SnGe2Br6 [C2/m]; evGW0@r2SCAN; theoretical energy gap 3.17 eV
AgAuAl2O4 [P-3m1], 2 + 2 superlattice; r²SCAN; theoretical energy gap 0.71 eV